Task: estimate the DFT-r2SCAN result for a neutral H interstitial in Ta4VCrC4 in R-3m (40-atom cell, from the pure elements).
Answer: formation energy -0.01 eV

Q: What does SCAN give for the neutral hydrogen vacancy in monoclinic AgHS in C2/m (24-site supercell, all Δμ = 0 relative to the elemental phases) (remark: doubtful: it includes the strain energy of another functional's geometry)?
A: The formation energy is 0.97 eV.

Experiment gives SnO2 (P42/mnm) a band gap of 3.5 eV (n-type electrode).
Task: estimate the DD-r2SCANH result for rutile SnO<sub>2</sub>.
Answer: calculated largest E<sub>g</sub> near the Fermi energy 3.860 eV and calculated E<sub>gap</sub> (HOMO-LUMO) 3.860 eV

Q: What does HSE06+D3(BJ) give for monoclinic W<sub>4</sub>TeS<sub>7</sub> in Pm?
A: The near-Fermi-level density of states (DOS, window half-width ≈ 0.4 eV) is 0.146 states/eV per atom and the mixing energy relative to WTe<sub>2</sub> and WS<sub>2</sub> in the Pmn21 structure is -11.02 meV per atom.

Task: estimate the rMS-RPBEl result for monoclinic Pt<sub>4</sub>AuSn(001) surface in P2<sub>1</sub>/m (20.8 Å thick) (remark: doubtful: it includes the strain energy of another functional's geometry).
Answer: surface formation energy 1.07 J m⁻²

Task: estimate the DFT-r2SCAN result for YMoN3 in P21/m.
Answer: E<sub>f</sub> -1.11 eV atom⁻¹

Task: estimate the PET-OMat-S (machine-learned potential) result for the (100) surface of LaCoPO in P4/nmm (9.7 Å film).
Answer: surface formation energy 0.92 J m⁻²

Task: estimate the optB88-vdW result for a sulfur dopant on an oxygen site in tetragonal ReOCl<sub>4</sub> in I4 (1 out of 5).
Answer: net spin magnetic moment per cell 4.936 μB and maximum site-projected spin moment 0.739 μB